DFT results

DFT-HSE06 gives Zn2PBr in P-4m2 a calculated energy band gap of 2.46 eV.
DFT-PBEsol predicts that CdSnPAs in R3m has a V/N of 26.7 Å³ per atom.
PET-MAD-S 1.6 (machine-learned potential) predicts that Rb2CaF4 in I4/mmm (remark: without LO-TO splitting) has an ω_max(Γ) of 441 cm⁻¹.
DFT-r2SCAN predicts that GaAlTe2 (gallium aluminum telluride) in Pnma has a ΔEf of -0.37 eV per atom.
Hartree-Fock predicts that Ga3NP2 in Imm2 (remark: doubtful) has a calculated energy band gap of 7.02 eV.
PET-MAD-S 1.6 (machine-learned potential) predicts that AuInAt4 in I-4 has a bulk modulus of 10 GPa.
DFT-HSE06 gives MgCO3 in P321 (uniaxial [0001] strain of -1%) a calculated energy band gap of 6.97 eV.
DFT-r2SCAN predicts that the Sr-Pd compound SrPd7 in Fm-3m has a λe-ph of 0.312 and a mean free path of electrons at 300 K of 6.224 nm.